Calculations on ordered Sr<sub>0.5</sub>Ba<sub>0.5</sub>ZrO<sub>3</sub> (space group P4/mmm) with WC (remark: doubtful: it includes the strain energy of another functional's geometry) yield an enthalpy of formation of -3.48 eV per atom.
With r2SCAN meta-GGA, we obtain for Cs2CdPbBr6 (space group P4/mmm) (1 + 1 superlattice) a conduction-band effective mass of 0.32 m₀.